ωB97M-V//r2SCAN+rVV10 gives the reaction HfCl2* + F* + SiCl4(g) → HfCl3* + SiFCl3(g) at a top Hf atom (originally bonded to 6 F) on HfF4(-111) (1.78 nm² cell) (remark: not checked against measurements; a state may be metastable) a reaction energy of the ligand's uptake of 0.03 eV.